Calculated properties

Calculations on the chalcopyrite CdSiSb₂ (110) surface (film thickness 9.0 Å) with PET-OMat-S+D3(BJ) (machine-learned potential) yield a surface energy σ of 0.6 J m-2.
With AM05, we obtain for In₃AlN₄ (space group No. 38) a computed largest spacing between adjacent energy levels near the Fermi level of 0.316 eV and a computed occupied-unoccupied gap of 0.316 eV.
Calculations on K₂CuNbSe₄ (space group No. 70) with PET-OMAD-S+D3(BJ) (machine-learned potential) yield a formation energy of -0.8 eV per atom.
With r2SCAN+D3(BJ)-ATM, we obtain for mercury incorporated on the indium sublattice in Zn₂InPN₄ (space group No. 31) (1 of 4 replaced) a computed largest spacing between adjacent energy levels near the Fermi level of 1.613 eV and a computed occupied-unoccupied gap of 0.000 eV.